DFT results

[vdW-DF-cx] Nb3Te2 in I4/mmm: formation energy = -0.35 eV/atom
[r2SCAN meta-GGA] Sr₆YAl(BO₃)₆ in R3̄: formation energy = -3.15 eV/atom
[rev-vdW-DF2] PtTeICl in P21/m: formation energy = -0.45 eV/atom
[r2SCAN meta-GGA] RuAl₂ in I4/mmm: formation energy = -0.75 eV/atom
[r2SCAN meta-GGA] Rh7Ge in Cmmm: formation energy = -0.10 eV/atom
[r²SCAN+rVV10] La₅Si₂Bi₂ in Cmce: formation energy = -0.97 eV/atom
[r2SCAN meta-GGA] MnP-type ZrTe in Pnma: formation energy = -1.01 eV/atom
[r²SCANh] CaLaMgTaO6 in Pc: formation energy = -3.42 eV/atom
[r2SCAN meta-GGA] AcPd₂Si₂ in C2/c: formation energy = -0.87 eV/atom
[r²SCAN+rVV10] Zr3C2Bi in P63/mmc: formation energy = -0.89 eV/atom
[r²SCAN+rVV10] CaAl₂O₄ in P2₁/m: formation energy = -3.40 eV/atom [experiment: CaAl2O4 (P21/c): formation enthalpy = -2326.3 kJ/mol (298.15 K)]
[optB86b-vdW] Ta₅B₁₂ in R3̄m, NM calculation: formation energy = -0.68 eV/atom